- BaPbAlBiO6 [F-43m]: LDA (remark: doubtful: it includes the strain energy of another functional's geometry) excess enthalpy over a mechanical mixture of Fm-3m Ba2AlBiO6 and Fm-3m Pb2AlBiO6 -0.608 meV atom⁻¹